Computed values

O-enriched TiN(001)/a-HfO<sub>2</sub>/TiN(001) stack (+5.2 O/nm²), interface-1; hybrid DFT (HSE06) (remark: one small model of the interface; this method failed its lab check); electron barrier from the Fermi level to the oxide's CBM 2.78 eV
MIM capacitor stack with an amorphous Al<sub>2</sub>O<sub>3</sub> dielectric and Mo(110) electrodes, interface-2; DFT (r2SCAN) (remark: one small model of the interface; the same calculation in HSE06 failed its lab check); electron barrier from the Fermi level to the oxide's CBM 1.39 eV
amorphous HfO<sub>2</sub> film with TaN(001) top and bottom electrodes, interface-2; DFT (r2SCAN) (remark: one small model of the interface; the same calculation in HSE06 failed its lab check); electron barrier from the Fermi level to the oxide's CBM 0.78 eV
a stack of amorphous SiO2 between TaN(001) electrodes with 4.0 more O per nm², interface 2; LAK (remark: one small model of the interface; the same calculation in HSE06 failed its lab check); electron barrier from the Fermi level to the oxide's CBM 2.68 eV
amorphous ZrO<sub>2</sub> film with TiN(001) top and bottom electrodes, interface-1; DFT (r2SCAN) (remark: one small model of the interface; the same calculation in HSE06 failed its lab check); electron barrier from the Fermi level to the oxide's CBM 0.75 eV
a stack of orthorhombic Hf0.5Zr0.5O2 between TiN(111) electrodes, interface 1; DFT-PBEsol (remark: one small model of the interface; the same calculation in HSE06 failed its lab check); electron barrier from the Fermi level to the oxide's CBM 0.39 eV
O-enriched TiN(001)/a-SiO<sub>2</sub>/TiN(001) stack (+1.7 O/nm²), interface-2; LAK (remark: one small model of the interface; the same calculation in HSE06 failed its lab check); electron barrier from the Fermi level to the oxide's CBM 2.30 eV
amorphous Al<sub>2</sub>O<sub>3</sub> film with TiN(001) top and bottom electrodes, interface-2; DFT (r2SCAN) (remark: one small model of the interface; the same calculation in HSE06 failed its lab check); electron barrier from the Fermi level to the oxide's CBM 0.77 eV
a stack of amorphous HfO2 between W(110) electrodes with 6.2 more O per nm², interface 1; LAK (remark: one small model of the interface; the same calculation in HSE06 failed its lab check); electron barrier from the Fermi level to the oxide's CBM 1.11 eV
amorphous Al<sub>2</sub>O<sub>3</sub> film with TaN(001) top and bottom electrodes, interface-1; hybrid DFT (HSE06) (remark: one small model of the interface; this method failed its lab check); electron barrier from the Fermi level to the oxide's CBM 0.67 eV
stack of orthorhombic Hf0.5Zr0.5O2 between W(001) electrodes, interface-2; DFT-PBEsol (remark: one small model of the interface; the same calculation in HSE06 failed its lab check); electron barrier from the Fermi level to the oxide's CBM 1.04 eV
Ru(0001)/a-SiO<sub>2</sub>/Ru(0001) MIM stack with an additional O areal density of 1.1 nm⁻², interface-1; LAK (remark: one small model of the interface; the same calculation in HSE06 failed its lab check); electron barrier from the Fermi level to the oxide's CBM 2.76 eV
MIM capacitor stack with an amorphous Al<sub>2</sub>O<sub>3</sub> dielectric and Ru(0001) electrodes, interface-2; LAK (remark: one small model of the interface; the same calculation in HSE06 failed its lab check); electron barrier from the Fermi level to the oxide's CBM 1.63 eV
MIM capacitor stack with an amorphous Al<sub>2</sub>O<sub>3</sub> dielectric and W(110) electrodes, interface-1; DFT (r2SCAN) (remark: one small model of the interface; the same calculation in HSE06 failed its lab check); electron barrier from the Fermi level to the oxide's CBM 1.14 eV
a stack of amorphous HfO2 between Ti3AlC(001) electrodes, interface 1; hybrid DFT (HSE06) (remark: one small model of the interface; run without spin; this method failed its lab check); electron barrier from the Fermi level to the oxide's CBM 1.19 eV
a stack of amorphous HfO2 and amorphous SiO2 between TiN(001) electrodes with 1.7 more O per nm², interface 1 (with the amorphous HfO2); DFT-PBEsol (remark: one small model of the interface; the same calculation in HSE06 failed its lab check); electron barrier from the Fermi level to the oxide's CBM 0.98 eV
W(110)/a-SiO<sub>2</sub>/W(110) MIM stack with an additional O areal density of 1.8 nm⁻², interface-1; LAK (remark: one small model of the interface; the same calculation in HSE06 failed its lab check); electron barrier from the Fermi level to the oxide's CBM 2.27 eV
a stack of monoclinic HfO2(010) between Pt(111) electrodes, interface 2; DFT (r2SCAN) (remark: one small model of the interface; the same calculation in HSE06 failed its lab check); electron barrier from the Fermi level to the oxide's CBM 2.11 eV
stack of monoclinic HfO2(001) between TaC(001) electrodes, interface-2; DFT-PBEsol (remark: one small model of the interface; the same calculation in HSE06 failed its lab check); electron barrier from the Fermi level to the oxide's CBM 0.52 eV
MIM capacitor stack with an amorphous HfO<sub>2</sub> dielectric and Ru(0001) electrodes, interface-1; LAK (remark: one small model of the interface; the same calculation in HSE06 failed its lab check); electron barrier from the Fermi level to the oxide's CBM 1.93 eV
stack of monoclinic HfO2(010) between Mo(110) electrodes, interface-1; LAK (remark: one small model of the interface; the same calculation in HSE06 failed its lab check); electron barrier from the Fermi level to the oxide's CBM 1.26 eV
amorphous Ta<sub>2</sub>O<sub>5</sub> film with TiN(001) top and bottom electrodes, interface-2; DFT-PBEsol (remark: one small model of the interface; the same calculation in HSE06 failed its lab check); electron barrier from the Fermi level to the oxide's CBM 0.56 eV